Calculated properties

We ran DFT-r2SCAN on polar orthorhombic (Pca21) HfO2 with Sr on 3.12% of the cation sites and Mo on 3.12% of the cation sites (stress-free, one quasi-random Hf30SrMoO64 cell) and found that its mean strain-clamped static permittivity, electronic plus ionic is 23.7, its static k value along the long a-axis at fixed strain is 20.5, its b-axis static k value at fixed strain is 25.6 and its static k value along the polar c axis at fixed strain is 24.9.
When tetragonal (P42/nmc) HfO2 with Al on 6.25% of the cation sites and H on 3.12% of the anion sites (stress-free, one quasi-random Hf30Al2O62H2 cell) is calculated with DFT-HSE06 (remark: the same calculation in r2SCAN+rVV10 missed its lab check; the tetragonal cell is distorted, and is tetragonal only on average; the cell is held, and may deform if free; functionals disagree widely), the mean strain-clamped static permittivity, electronic plus ionic is 31.1, the lowest eigenvalue of the clamped static dielectric tensor is 16.8, the intermediate principal static dielectric constant at constant strain is 34.0 and the maximum principal value of the clamped static dielectric tensor (constant strain) is 42.5.
When monoclinic (P21/c) ZrO2 with La on 3.12% of cation sites and H on 1.56% of anion sites (fully relaxed, single Zr31LaO63H SQS) is calculated with r2SCAN+rVV10, the mean strain-clamped static permittivity, electronic plus ionic is 20.1, the lowest eigenvalue of the clamped static dielectric tensor is 16.5, the intermediate principal static dielectric constant at constant strain is 21.2 and the maximum principal value of the clamped static dielectric tensor (constant strain) is 22.7.
We ran DFT-PBEsol on P21/c Hf0.5Zr0.5O2 with 6.25% of the cations replaced by Ba, charge-balanced by O vacancies at 3.12% site concentration (polar-phase (001) in-plane lattice, ε∥ = 0%, this phase in its lowest-energy epitaxial orientation, single quasirandom Hf15Zr15Ba2O62 supercell) (remark: not checked against measurements) and found that its mean strain-clamped static permittivity, electronic plus ionic is 20.0, its zero-frequency out-of-plane permittivity, strain-clamped, with the long axis along the film normal and an in-plane twofold axis is 17.2, its ε∞ (mean) is 5.11, its lowest eigenvalue of the clamped static dielectric tensor is 16.6, its intermediate principal static dielectric constant at constant strain is 21.4 and its maximum principal value of the clamped static dielectric tensor (constant strain) is 21.9.
When Hf0.5Zr0.5O2, tetragonal, S.G. P42/nmc, cation sites 3.12% Ca and 6.25% Ta (fully relaxed, single Zr15Hf14Ta2CaO64 SQS) is calculated with DFT-HSE06 (remark: the same calculation in r2SCAN+rVV10 missed its lab check; the tetragonal cell is distorted, and is tetragonal only on average), the mean strain-clamped static permittivity, electronic plus ionic is 31.7, the lowest eigenvalue of the clamped static dielectric tensor is 22.3, the intermediate principal static dielectric constant at constant strain is 35.3 and the maximum principal value of the clamped static dielectric tensor (constant strain) is 37.6.
We ran r2SCAN+rVV10 on C-substituted m-phase ZrO2 (P21/c) with an anion-site C fraction of 3.12% and a compensating O-vacancy fraction of 3.12% (Zr32C2O60 supercell, zero stress) and found that its mean strain-clamped static permittivity, electronic plus ionic is 19.7, its lowest eigenvalue of the clamped static dielectric tensor is 17.4, its intermediate principal static dielectric constant at constant strain is 20.7 and its maximum principal value of the clamped static dielectric tensor (constant strain) is 20.9.
We ran r2SCAN+rVV10 on monoclinic HfO2 (P21/c) alloyed with Ba and Ta at 6.25% and 12.5% of the metal sites, respectively (fully relaxed, single Hf26Ta4Ba2O64 SQS) and found that its mean strain-clamped static permittivity, electronic plus ionic is 20.5, its lowest eigenvalue of the clamped static dielectric tensor is 16.0, its intermediate principal static dielectric constant at constant strain is 21.2 and its maximum principal value of the clamped static dielectric tensor (constant strain) is 24.4.
We ran r2SCAN+rVV10 on charge-compensated La-doped tetragonal HfO2 (P42/nmc) with La on 12.5% of cation sites and vacancies on 3.12% of O sites (polar-phase (001) in-plane lattice, ε∥ = +2%, this phase in its lowest-energy epitaxial orientation, single quasirandom Hf28La4O62 supercell) (remark: this method missed its lab check; the tetragonal cell is distorted, and is tetragonal only on average) and found that its mean strain-clamped static permittivity, electronic plus ionic is 30.2, its clamped out-of-plane static dielectric constant with the c axis lying in the film plane is 36.3, its lowest eigenvalue of the clamped static dielectric tensor is 22.1, its intermediate principal static dielectric constant at constant strain is 28.6 and its maximum principal value of the clamped static dielectric tensor (constant strain) is 39.8.
When a cell of 16 MgO formula units in the NaCl structure with 2 Zn substituting for Mg (one quasi-random cell, stress-free, space group Fmmm, pseudocubic axes a ≤ b ≤ c, single domain at 0 K and fixed strain) is calculated with DFT (LDA) (remark: the same calculation in r2SCAN+rVV10 missed its lab check; r2SCAN+rVV10 misses the rise in permittivity seen in real (Be,Mg)O films), the orientationally averaged static dielectric constant is 10.6, the static dielectric tensor component εaa is 10.6, the static dielectric constant along b is 10.6 and the static dielectric tensor component εcc is 10.6.
We ran DFT (LDA) on the perovskite compound KNbO3 ((110) film at +2% biaxial strain, space group Cm, pseudocubic axes a ≤ b, single domain at 0 K and fixed strain) (remark: the same calculation in r2SCAN+rVV10 missed its lab check; functionals disagree over twofold along one direction; functionals give different space groups; the cell is polar, so this may be a frozen ferroelectric's response; one mode may be slightly unstable) and found that its orientationally averaged static dielectric constant is 66.1, its out-of-plane ε(0) is 90.9, its static dielectric tensor component εaa is 85.7, its static dielectric constant along b is 85.7 and its static dielectric tensor component εcc is 26.9.
When the 8-formula-unit perovskite BaTiO3 cell containing 1 La and 1 Li in place of Ba atoms (lowest-energy arrangement found, stress-free, space group P4mm, pseudocubic axes with a ≤ b ≤ c, single domain at 0 K, clamped strain) is calculated with DFT-PBEsol (remark: the same calculation in r2SCAN+rVV10 missed its lab check; a very soft mode makes the permittivity uncertain along one axis; functionals disagree over twofold along one direction; the cell is polar, so this may be a frozen ferroelectric's response), the orientationally averaged static dielectric constant is 840, the static dielectric tensor component εaa is 1240, the static dielectric constant along b is 1240 and the static dielectric tensor component εcc is 32.8.
When polar orthorhombic (Pca21) HfO2 with Y on 3.12% of the cation sites and F on 1.56% of the anion sites (stress-free, one quasi-random Hf31YO63F cell) is calculated with r2SCAN+rVV10, the mean strain-clamped static permittivity, electronic plus ionic is 20.8, the static k value along the long a-axis at fixed strain is 18.5, the b-axis static k value at fixed strain is 22.5 and the static k value along the polar c axis at fixed strain is 21.3.